| compound | symmetry | functional | number of electrons in occupied 5p states per Sn atom | normalized first moment of the occupied Sn 5p projected density of states about E_F [eV] |
|---|---|---|---|---|
| TiPd4Sn | #12 | r2SCAN | 2.8 | -3.85 |